Calculated properties

Cl on As's site in free-standing monolayer arsenene (buckled honeycomb) by HSE (remark: the same atoms are lower as another defect; such values missed their lab check) → transition level above valence band (0/-1) 1.82 eV, transition level below conduction band (0/-1) 0.45 eV, transition level relative to the vacuum level (0/-1) -4.03 eV
BF3(ads) on Rh(211) by detailed balance with unit sticking on rev-vdW-DF2 (remark: this method missed its lab check on binding energies) → log10 of the desorption rate constant in s⁻¹ (200 °C) 12.4, log10 of the desorption rate constant in s⁻¹ (300 °C) 12.7, log10 of the desorption rate constant in s⁻¹ (400 °C) 12.8
originally adsorbate-free amorphous InGaZnO4 following oxygen-to-chlorine exchange (3.4 O removed per nm², 2 Cl added per O removed), reaction O(surface) + 2 HCl(g) → 2 Cl(surface) + H2O(g), 1.16 nm² cell by RPBE//r2SCAN+rVV10 (remark: not checked against measurements; a rebuilt layer, which a real surface needn't reach; one patch of a glass that a learned potential made) → mean reaction energy (from zero up to this coverage) -1.68 eV, mean reaction energy (from 1.7 per nm² up to this coverage) -1.23 eV
substitutional Cu atom in the topmost atomic layer of the stepped Ru(10-15) surface by RPBE on rescaled rev-vdW-DF2 geometries (remark: the same calculation in rev-vdW-DF2 missed its lab check on pure metals) → substitution energy (Cu taken from solid Cu, Ru returned to solid Ru) -0.30 eV, segregation energy (from the like site 3.9 Å deep, negative if this site is favored) -1.08 eV
substitutional fluorine impurity (F_O) in amorphous In-Ga-Zn-O of composition In:Ga:Zn = 3:2:1, at an O site originally bonded to Ga at 1.84 Å, In at 2.08 Å, In at 2.11 Å by r²SCAN (remark: a learned potential made the glass; not checked against measurements; one site in one model) → reaction energy of filling the O vacancy (negative if favourable) (from ½F2, charge 0 when empty and +1 when filled, Fermi level at the conduction band minimum) -4.93 eV, reaction energy of filling the O vacancy (negative if favourable) (from ½F2, charge +2 when empty and +1 when filled, Fermi level at the conduction band minimum) -3.99 eV
amorphous oxide of In and Ga in the atomic ratio 1:1, O atom (of a hydroxyl; neighbours In at 2.23 Å (which has 5 O), In at 2.27 Å (6 O), In at 2.43 Å (6 O); H at 0.980 Å; 0.98 Å from the defect) at an O vacancy holding two H (charge +2; as one H on metal and a hydroxyl; the missing O was bonded to 2 In and 1 Ga; nearest metals Ga at 1.9 Å, In at 2.3 Å, In at 2.3 Å, Ga at 3.6 Å and In at 3.7 Å) by HSE06 ΔSCF on r2SCAN geometries (remark: a learned potential made the glass; without the cell's charged background, about 0.2 eV higher per unit of positive charge) → core-level O 1s binding-energy shift (relative to its element's mean in the defect-free film) 1.48 eV
Hf(MeCp)2Me(OMe) adsorbed on hydroxylated monoclinic ZrO2(-111), with 4.5 bridging OH per nm², coverage 0.75 per nm², intact by r2SCAN+rVV10 → net Bader charge on the adsorbate 0.02 e, vacuum level shift on adsorption -0.42 eV
cubic NiSi2 (Fm-3m), unsupported (110) film with a thickness of 3.05 nm, made, 16 atomic layers by r²SCAN (remark: not checked against measurements) → excess energy over the bulk crystal (0 K) 0.065 eV/atom, excess energy per nominal surface area (0 K) 1.22 J/m²
Pca2₁ Hf0.5Zr0.5O2 with 3.12% Sr on cation sites, compensated by vacancies on 1.56% of O sites, (111) film at -1% biaxial strain, one quasi-random Zr16Hf15SrO63 cell, single domain, axis 1 the long one and 3 along the polarization as counted from fluorite by DFT-LDA (remark: not checked against measurements) → elastic constant C11 414 GPa, elastic constant C22 385 GPa, elastic constant C33 369 GPa, elastic constant C23 131 GPa, elastic constant C13 139 GPa, elastic constant C12 172 GPa
interstitial N at the asymmetric 52.2° grain boundary (3 -4 0)/(2 -11 10) (Σ75) in fcc Cu, site ranked 1 of 90 from the most stable by a learned potential, 1.04 solute atoms per nm² by r²SCAN → shortest N-Cu distance 2.01 Å, Bader charge of the N solute -1.22 e, Voronoi volume of the N solute 8.0 Å³
electron-induced heterolytic cleavage CH2FCH=CH2 → CH2FCCH2⁺ + H⁻ in the gas phase, parent molecule: 3-fluoropropene by CCSD(T)//ωB97X-D3(BJ) (remark: not checked against measurements) → thermochemical threshold energy at 0 K 12.08 eV
A-La2O3, La-site Zn (ZnLa), net spin 2 μB at charge +1 and 1 μB at charge 0 by HISS (remark: the same atoms are lower as another defect; such values missed their lab check) → emission width at 0 K (electron capture at charge +1) 0.48 eV
the reaction BH3* + F* → BH2* + HF* on Mo(110) precovered with 10.7 F per nm², 1.12 nm² cell by optB88-vdW//rev-vdW-DF2 (remark: the same calculation in rev-vdW-DF2 missed its lab check on clean surfaces' barriers; the layer rearranges into a higher form than its reference, and a lower one may exist; the layer has a lower arrangement that the search missed) → activation barrier from the separately adsorbed reactants 1.80 eV
reactant complex of the gas-phase oxidative addition Ru(acac)2(CO) + HCl → RuH(acac)2Cl(CO), singlet; acac: acetylacetonate by PW6B95-D3(BJ)//ωB97X-D3(BJ) (remark: not checked against measurements) → enthalpy at 298 K relative to the separated reactants -33.7 kJ/mol
HfSiO4 (I41/amd), Ge on Hf's site, charge -1, spin 1/2, about C2v symmetry, nucleus: O with 1 Si at 1.63 Å, 1 Ge at 2.07 Å and 1 Hf at 2.23 Å, 2.07 Å from the atom with the most spin, mean of 2 alike by HSE (remark: this charge is never the stable one) → principal ¹⁷O hyperfine value (smallest in size) -89.9 MHz, principal ¹⁷O hyperfine value (middle in size) -90.3 MHz, principal ¹⁷O hyperfine value (largest in size) -128 MHz, core-polarization part of the isotropic ¹⁷O hyperfine coupling 9.07 MHz
free pair of neutral rubidium and niobium atoms, lowest electronic state found, relative to the separate atoms by scalar-relativistic MP2 (remark: not checked against measurements) → interaction energy (1.5 Å apart) 26.61 eV, interaction energy (1.6 Å apart) 17.74 eV, interaction energy (1.8 Å apart) 7.836 eV, interaction energy (2 Å apart) 3.427 eV